gas-phase abstraction Ru(EtCp)2 + H → Ru(cyclo[C(CH2CH2)CHCHCHCH])(EtCp) + H2 | PBE0-D3(BJ)//ωB97X-D3(BJ) (remark: the same calculation in ωB97M-V missed its lab check on activation energies) | ΔH‡(298 K) relative to separated reactants on the doublet surface 23.7 kJ mol⁻¹
vapor-phase conversion of SiCl(CH3)3 and Si2H6 into SiH(CH3)3 and SiH3SiH2Cl by exchange of ligands | ωB97M-V//ωB97X-D3(BJ) (remark: not checked against measurements) | enthalpy of the singlet transition state relative to the separated reactants at 298 K 181.4 kJ mol⁻¹
the gas-phase reaction Sn(OEt)4 → Sn(OH)(OEt)3 + C2H4 | r2SCAN-D4//PBE0-D3(BJ) (remark: not checked against measurements) | ΔH^‡(298 K), single step 233.3 kJ mol⁻¹
gas-phase reaction AlH2(NHMe) → AlH + MeNH2 | CCSD(T)//PBE0-D3(BJ) (remark: not checked against measurements) | ΔH^‡(298 K), single step 278.5 kJ mol⁻¹
gas-phase ligand exchange Pt(acac)2 + AlH(CH3)2 → PtH(acac) + Al(acac)(CH3)2, acac: acetylacetonate | ωB97M-V//ωB97X-D3(BJ) (remark: not checked against measurements) | enthalpy of the singlet transition state relative to the separated reactants at 298 K -22.9 kJ mol⁻¹
gas-phase reaction CH3NHCH2CH2N(CH3)CH3 → CH3NHCHCH2 + HN(CH3)2 | rev-vdW-DF2//PBE0-D3(BJ) (remark: the same calculation in ωB97M-V missed its lab check on main-group barriers) | ΔH‡_298 (single step) 236.7 kJ mol⁻¹
gas-phase reaction GeMe4 + HF → GeMe3F + CH4 | CCSD(T)//PBE0-D3(BJ) (remark: not checked against measurements; the barrier from the reactants' complex may be much higher) | apparent enthalpy barrier of the single step at 298 K, relative to infinitely separated reactants 158.1 kJ mol⁻¹
gas-phase reaction Ti(tBu)Cl3 → TiHCl3 + Me2C=CH2 | ωB97M(2)//PBE0-D3(BJ) (remark: not checked against measurements) | ΔH^‡(298 K), single step 138.9 kJ mol⁻¹
gas-phase addition Ta((CH3)3CN)(N(CH3)2)3 + SiH4 → TaH(SiH3NC(CH3)3)(N(CH3)2)3 | PW6B95-D3(BJ)//ωB97X-D3(BJ) (remark: not checked against measurements) | enthalpy of the singlet transition state relative to the separated reactants at 298 K 35.2 kJ mol⁻¹
gas-phase reaction Ba(dmap)2 + H2O → Ba(OH)(dmap) + Hdmap, dmap: 1-dimethylamino-2-propoxo | PBE0-D3(BJ) (remark: not checked against measurements; the saddle lies below the separated products; the reactants first form a complex; the barrier from the reactants' complex may be much higher) | apparent enthalpy barrier of the single step at 298 K, relative to infinitely separated reactants -74.4 kJ mol⁻¹ | ΔS_act at 298 K, 1 bar (one step, reactants at infinite separation) -147 J/(mol K)
the gas-phase reaction SEt2 → SHEt + C2H4 | CCSD(T)//PBE0-D3(BJ) (remark: not checked against measurements) | ΔH^‡(298 K), single step 274.5 kJ mol⁻¹
vapor-phase conversion of WCl5 and SiH(CH3)3 into WHCl4 and SiCl(CH3)3 by exchange of ligands | ωB97M-V//ωB97X-D3(BJ) (remark: not checked against measurements; strong spin-orbit coupling is left out) | ΔH‡(298 K) relative to separated reactants on the doublet surface 18.7 kJ mol⁻¹
gas-phase reaction ZrEt4 + NH3 → ZrEt3(NH2) + C2H6 | PBE0-D3(BJ) (remark: not checked against measurements; the barrier from the reactants' complex may be much higher) | apparent enthalpy barrier of the single step at 298 K, relative to infinitely separated reactants 10.1 kJ mol⁻¹ | ΔS_act at 298 K, 1 bar (one step, reactants at infinite separation) -185 J/(mol K)
gas-phase reaction Si(NEtMe)(OMe)3 → Si(NHMe)(OMe)3 + C2H4 | PBE0-D3(BJ) (remark: not checked against measurements) | ΔH^‡(298 K), single step 282.4 kJ mol⁻¹ | ΔS^‡ for one step at 298 K, 1 bar -8 J/(mol K)
gas-phase reaction WCl6 + HF → WFCl5 + HCl | r2SCAN-D4//PBE0-D3(BJ) (remark: not checked against measurements; the barrier from the reactants' complex may be much higher) | apparent enthalpy barrier of the single step at 298 K, relative to infinitely separated reactants 77.1 kJ mol⁻¹
the gas-phase reaction HfCp2Cl2 + H2O → HfCp2Cl(OH) + HCl | CCSD(T)//PBE0-D3(BJ) (remark: not checked against measurements; the saddle lies below the separated products; the barrier from the reactants' complex may be much higher) | apparent enthalpy barrier of the single step at 298 K, relative to infinitely separated reactants 30.9 kJ mol⁻¹